DFT results

[hybrid DFT (HSE06)] IGZO (P2/m), Zn_Ga–Zn_Ga center, Ga and Zn ordered in rows, charge +1, spin 3/2, about Cs symmetry, nucleus: In with 6 O at 2.16 to 2.23 Å, 3.14 Å from the atom with the most spin: indium-115 quadrupole coupling constant eQV_zz/h = 188 MHz, η = 0.44, net unpaired spin inside the atomic Voronoi polyhedron = -0.003 electrons, site-projected net spin of s character (PAW sphere) = -0.001 electrons, local p-channel spin population (PAW-sphere projection) = -0.002 electrons
[hybrid DFT (HSE06)] bixbyite indium(III) oxide (Ia-3), V_In–V_O center, charge 0, spin 1/2, on the In site with 6 O at a mean 2.19 Å, about C1 symmetry, nucleus: In with 6 O at 2.09 to 2.22 Å, 2.17 Å from the atom with the most spin (remark: this charge is never the stable one): indium-115 quadrupole coupling constant eQV_zz/h = -167 MHz, η = 0.29, net unpaired spin inside the atomic Voronoi polyhedron = -0.008 electrons, site-projected net spin of s character (PAW sphere) = -0.004 electrons, local p-channel spin population (PAW-sphere projection) = -0.007 electrons, d-projected spin magnetization within the atom's PAW sphere = -0.001 electrons